According to r2SCAN+rVV10, the reaction HfCl4 → HfCl3* + Cl* at a full inhibitor layer of ethanol (bound by EtOH → C2H5O* + ½ H2; 4.7 per nm²), less one molecule per cell, on clean Cu(111) surface (1.48 nm² surface unit cell) (remark: not checked against measurements; the inhibitors move aside, over an unknown barrier) has a transition-state energy (relative to the separated reactants) of -2.12 eV, a shift of the transition-state energy by the inhibitor (inhibited less uninhibited surface, each at its best site) of -1.01 eV and a reaction energy (from the separated reactants to the adsorbed products) of -2.28 eV.
According to PBEsol ΔSCF on HSE06 geometries, an O atom (bonded to 1 Si at 1.66 Å and 1 Hf at 1.99 Å with an angle of 130°; 2.7 Å from the defect's centre; 2.6 Å into the amorphous SiO2 from the SiO2/HfO2 interface nearest the channel's lower face) at an O vacancy (charge 0; 2.2 Å into the amorphous SiO2 from the Si/SiO2 interface at the channel's lower face) in a stack of HfO2/SiO2 on Si(001) (remark: atoms' shifts narrowly missed their lab check; one small model of the interface) has a core-level O 1s binding-energy shift (relative to the mean line inside the amorphous SiO2 on the channel's upper face without the defect) of -1.54 eV, an initial-state part of the O 1s shift (relative to the mean line inside the amorphous SiO2 on the channel's upper face without the defect) of -0.68 eV and a final-state (screening) part of the O 1s shift (relative to the mean line inside the amorphous SiO2 on the channel's upper face without the defect) of -0.86 eV.
At the transition-state theory on rev-vdW-DF2//r2SCAN+rVV10 level, the reaction Si-H* + MoO2Cl2 → Si-MoO2Cl* + HCl (ligand exchange on a hydrogen-ended surface) on Si(100)-(2×1), with one H on each dimer atom (1.18 nm² cell) (remark: not checked against measurements) shows a log10 of the rate constant of crossing the barrier in s⁻¹ (from the adsorbed state, 300 °C) of 2.4 and a log10 of the rate constant of crossing the barrier in s⁻¹ (from the adsorbed state, 400 °C) of 4.0.
According to RPBE-D3//r2SCAN+rVV10, Hf(OEt)4 adsorbed on dried amorphous SiO2, with strained, exposed Si and 1.4 free OH per nm² (coverage 0.34 per nm², reacted: split into HfC6H15O3 (on O and Si) and C2H5O (on Si), 1 Hf-O bond opened) (remark: the same calculation in r2SCAN+rVV10 missed its lab check; one small patch, and a learned potential made the glass; counts from the monomer, though the vapour can be largely dimers; the surface is metastable, as it has a lower form; other products may be lower) has a reactive adsorption energy from the gas (negative if exothermic) of -4.79 eV.
According to harmonic transition-state theory on r2SCAN+rVV10//rev-vdW-DF2, the reaction Al(Me-amd)* → Al* + Me-amd* on Al/Rh-terminated RhAl(110) (Me-amd: N,N'-dimethylacetamidinate) (remark: the same calculation in rev-vdW-DF2 missed its lab check on barriers; DFT didn't follow the whole path) has a log10 of the forward rate constant in s⁻¹ (200 °C) of -4.9, a log10 of the forward rate constant in s⁻¹ (300 °C) of -2.2, a log10 of the forward rate constant in s⁻¹ (400 °C) of -0.4 and a log10 of the backward rate constant in s⁻¹ (300 °C, per site at unit coverages) of 8.8.
At the transition-state theory on r2SCAN+rVV10 level, a lone Co adatom on the Al-alloyed Mo(110) surface, with Al in 25% of top-layer sites (remark: not checked against measurements; functionals disagree on its spin; the added element's arrangement is assumed) shows a rate per path of hopping in the easiest direction (25 °C) of 100 s⁻¹, a rate per path of hopping in the easiest direction (100 °C) of 12000 s⁻¹, a rate per path of hopping in the easiest direction (250 °C) of 2.7e+06 s⁻¹ and a rate per path of hopping in the easiest direction (400 °C) of 5.3e+07 s⁻¹.
At the RPBE level, a threefold-coordinated Si with a dangling bond and three Si neighbours near the interface of SiO2 with Si0.75Ge0.25(001) pseudomorphically strained to Si (0.8 Å into the Si0.75Ge0.25 from interface 2, total charge 0, reaction: Si• + HF → Si-F + H) (remark: one path at one site in one model; the released atom ends up bonded, not free; the products have a lower arrangement; not checked against measurements) shows a reverse barrier of 1.17 eV and a reaction energy (final less initial state) of -0.26 eV.
At the RPBE level, a lone Ru adatom on the Zn-alloyed Ta(110) surface, with Zn in 25% of top-layer sites (remark: not checked against measurements; the added element's arrangement is assumed) shows a hopping diffusion barrier in the easiest direction of 1.104 eV and a barrier for exchange with a surface atom of 0.765 eV.
At the r2SCAN meta-GGA level, an H atom (neighbours Zn at 1.70 Å (which has 2 O), Zn at 1.71 Å (3 O); nearest O at 2.91 and 2.93 Å) at an O vacancy holding two H (charge +1; as two H on metals; the missing O was bonded to 4 Zn; nearest metals Zn at 1.7 Å, Zn at 2.0 Å, Zn at 2.5 Å, Zn at 3.2 Å and Zn at 3.5 Å) in amorphous indium-zinc oxide (1:3 In:Zn) (remark: a learned potential made the glass; the structure isn't a minimum in HSE06; this form is never the stable one in HSE06) shows a net s spin on the atom (in its PAW sphere) of 0.007 electrons.
According to PBEsol with spin–orbit coupling + Landauer transport, the (10-12) twin boundary in WC-type WC (remark: the same calculation in r2SCAN missed its lab check on pure metals' clean boundaries) has a specific resistance of 4.78 fΩ m², a mean electron reflection probability of 55.5 % and a Landauer conductance per area of 0.1162 ×10¹⁵ S/m².
According to DFT-LDA, an AbbA BcA-stacked parallel CdBr2-on-InSe heterobilayer (bottom-up stacking notation, uppercase anions, strained into a commensurate 1×1 cell) (remark: not checked against measurements) has an interlayer spacing between the facing atomic planes of 2.994 Å, an electrostatic potential step (vacuum above minus below) of 79.9 mV, an interlayer shear mode of rigid layers of 13.2 cm-1 and an interlayer breathing mode of rigid layers of 25.6 cm-1.
According to r2SCAN meta-GGA, B on Mg's site next to interstitial H in MgO (Fm-3m) (charge +2, Cs symmetry, local vibrational mode: the 3rd highest of 7) (remark: its lab check passed, but had no case like this) has a harmonic wavenumber of 1158 cm-1 and a harmonic wavenumber (¹⁰B in place of ¹¹B at the defect's B) of 1199 cm-1.
According to PBE0-D3(BJ)//ωB97X-D3(BJ), gas-phase NbF2Cl2 fragmenting into NbFCl2 and atomic fluorine (remark: not checked against measurements) has a bond dissociation energy at 0 K of 5.47 eV.
At the one-shot HSE06 on r2SCAN+rVV10 orbitals and geometries level, a Pca2_1 HfO2 (001) slab in vacuum (6 cation layers) ([001] polar axis, two-sided HF adsorption, 1 per side per 26 Å² cell, sides defined by the as-cut polarization) (remark: not checked against measurements; the film left that phase as it relaxed, and what it became depends on the search; sensitive to the arrangement of H; the k-mesh can miss a band edge) shows an ionisation energy (polarization's positive face) of 8.12 eV, an ionisation energy (polarization's negative face) of 7.04 eV, an electron affinity (polarization's positive face) of 2.58 eV, an electron affinity (polarization's negative face) of 1.49 eV and a calculated band gap (counting any surface states) of 5.55 eV.
According to transition-state theory on optB88-vdW//r2SCAN+rVV10, MoO2Cl2 adsorbed on a full inhibitor layer of dichlorodimethylsilane (bound by SiMe2Cl2 → SiC2H6* + 2 Cl*; 2.0 per nm²) on clean W(110) surface (1.48 nm² surface unit cell) (remark: not checked against measurements; the inhibitors move aside, over an unknown barrier; with estimated vibrations) has a Arrhenius activation energy of molecular desorption (400 °C) of 2.54 eV, a log10 of the rate constant of molecular desorption in s⁻¹ (250 °C) of -6.5, a log10 of the rate constant of molecular desorption in s⁻¹ (400 °C) of -1.0 and a log10 of the rate constant of molecular desorption in s⁻¹ (550 °C) of 2.4.
According to transition-state theory on ωB97M-V//r2SCAN+rVV10, the reaction O-H* + HfCl4 → O-HfCl3* + HCl at a full inhibitor layer of butylphosphonic acid (bound by BuPO3H2 + OH* → PC4H10O3* + H2O; 5.4 per nm²), less one molecule per cell, on amorphous Al2O3 with 7.2 OH per 100 Å² of surface (cell footprint 1.11 nm², gas pressure set to 10 Pa) (remark: not checked against measurements; from a constrained structure, not a true saddle; one patch of a glass that a learned potential made; the products lie above the transition state; the reference layer relaxed to a lower form; the slab has a lower form; the top may be a constrained point on the way into the layer; with estimated vibrations) has a log10 of the net rate per site in s⁻¹, ignoring competing reactions (150 °C) of 1.8, a log10 of the net rate per site in s⁻¹, ignoring competing reactions (250 °C) of 1.4 and a log10 of the net rate per site in s⁻¹, ignoring competing reactions (350 °C) of 1.1.